DFT results

When HfZr3B4 in Cm is calculated with MACE-MPA-0 (machine-learned potential), the shear modulus (VRH average) is 103.1 GPa, the aggregate Young's modulus Y (VRH) is 248.8 GPa, the maximum phonon frequency at Γ (simulation cell) is 498.4 cm⁻¹, the enthalpy of mixing ΔH_mix from the Cmcm end members HfB and ZrB is 3.529 meV per atom, the Poisson's ratio (Hill) is 0.207 and the longitudinal acoustic velocity (polycrystalline average) is 6.003 km s⁻¹.
We ran PBEsol on Zr3Te in Pm-3n, #223 and found that its compression modulus is 109 GPa.
We ran WC on TaNbMo2 in P4/mmm and found that its near-Fermi-level density of states (DOS, window half-width ≈ 0.2 eV) is 0.593 states/eV per atom and its mean magnitude of the group velocity on the Fermi surface is 7.408 10⁵ m/s.
We ran OFR2 on Ta3WCo2 in Fmm2, #42 and found that its near-Fermi-level density of states (DOS, window half-width ≈ 0.2 eV) is 0.849 states/eV per atom.